First-principles data

| crystal | space group | method | remark | formation energy per atom [eV atom⁻¹] |
|---|---|---|---|---|
| rhombohedral ZnSc$_{2}$O | R3m | DFT-r2SCAN | - | -1.6 |
| monoclinic AgBiO$_{3}$ | C2/m | DFT (LDA) | - | -0.8 |
| rhombohedral Na$_{7}$BiO$_{6}$ | R3 | MACE-MPA-0 (machine-learned potential) | - | -1.4 |
| monoclinic Mg$_{6}$S$_{5}$ | C2/m | DFT-PBEsol | - | -1.3 |
| LiGaSeS | I212121 | DFT-r2SCAN | - | -1.1 |
| cubic Zr$_{3}$SnO | Pm$\bar{3}$m | SCAN+rVV10 | - | -1.4 |
| cubic IrRhZnGa | F$\bar{4}$3m | RPA@r2SCAN | - | -0.5 |
| hexagonal YZr$_{2}$B$_{6}$ | P6/mmm | r2SCAN+rVV10 | - | -0.9 |
| orthorhombic ZrB | Cmcm | DFT-PBEsol | - | -0.7 |
| tetragonal TiRuIr$_{6}$ | P4/mmm | OFR2 | - | -0.4 |
| tetragonal LaTi$_{2}$GaC | P4/mmm | SCAN+rVV10 | - | -0.3 |
| MgHg3O4 | Cmmm | SevenNet-l3i5 (machine-learned potential) | - | -0.7 |
| trigonal KPdO$_{6}$Br | P312 | DFT (LDA) | - | -0.6 |
| monoclinic VSnSSe$_{3}$ | Cm | r2SCAN+rVV10 | - | -0.6 |
| rhombohedral NiAuCu$_{2}$ | R3m | DFT-r2SCAN | - | 0.1 |
| rhombohedral CaPS$_{3}$ | R$\bar{3}$ | DFT (LDA) | - | -1.1 |
| monoclinic Cu$_{3}$AlNi$_{2}$O$_{6}$ | C2/m | DFT-r2SCAN | - | -1.4 |
| Na2AuCuSe2 | C2/m | DFT-PBEsol | - | -0.5 |
| wurtzite BAs | P6$_{3}$mc | DFT (LDA) | - | 0.0 |
| Mg2PtPd | Cmmm | r2SCAN+SOC | - | -0.8 |
| MgRuGa | I4mm | DFT-r2SCAN | - | -0.3 |
| Ag2HgSnS2TeSe | P1 | MACE-MPA-0 (machine-learned potential) | - | -0.2 |
| CoNi5Al2 | I4/mmm | RPA@PBEsol | doubtful: it includes the strain energy of another functional's geometry | -0.3 |
| tetragonal WTiPd$_{4}$ | P4/mmm | DFT (LDA) | doubtful: it includes the strain energy of another functional's geometry | -0.3 |